DFT results

We ran B2GP-PLYP-D3(BJ)//ωB97X-D3(BJ) on the gas-phase dissociative ionization e⁻ + Ir(thd)(CO)2 → Ir(CO)2⁺ + thd + 2 e⁻ (thd: 2,2,6,6-tetramethyl-3,5-heptanedionato) (remark: not checked against measurements; a ground state's spin is unsure) and found that its thermochemical threshold energy at 0 K is 13.44 eV. When the Cu adatom on Al/Cu-terminated C2/m CuAl(20-1) (top atoms shifted to the lowest form found in the cut's own cell, cell with β = 125°) is calculated with DFT (PBEsol) (remark: not checked against measurements; this form of the face wouldn't be stable in equilibrium), the effective formation energy (against the bulk, stoichiometric crystal at 300 °C) is 0.77 eV. When an O atom (bonded to 2 Ga and 1 Zn; 3.84 Å from the defect) at an O vacancy holding two H (charge +2; as one H on metal and a hydroxyl; the missing O was bonded to 2 In and 2 Ga; nearest metals Ga at 1.8 Å, Ga at 2.2 Å, In at 2.4 Å, In at 2.5 Å and Zn at 3.5 Å) in amorphous InGaZnO_x (In/Ga/Zn molar ratio 4/2/3) is calculated with LAK on r2SCAN geometries (remark: such values missed their lab check; a learned potential made the glass), the quadrupole coupling C_Q of ¹⁷O is 3.97 MHz. We ran PBE0-D3(BJ) on r2SCAN+rVV10 geometries on one CH4 molecule in amorphous silicon oxycarbide with 9% C and no H (modelled as Si42C10O64) (at one cell's lowest site, centred 3.15 Å from the nearest atom of the undisturbed glass, closest contact H to O 2.77 Å) (remark: not checked against measurements; the glass is a bond-switching model) and found that its solution energy (from the free gas, negative if bound) is -0.38 eV.